Crystal & Case & Functional & Remark & Average bond length for the stretching mode [Å] \\
\hline
(101)-oriented alpha-cristobalite SiO₂ with 4.9 Q3 Si-OH surface sites per nm² & band of the Si-O stretch of OH bonded to Hf and Si (one mode per cell) at the reacting site after the step Ta-O-H* + HfCl4 → Ta-O-HfCl3* + HCl (earlier: TaCl5 binds at O-H and loses Cl as HCl, then H2O replaces the grafted group's Cl with OH, releasing HCl (four times)), 1.6 nm² cell & rev-vdW-DF2 & the product may have lower forms & 1.677 \\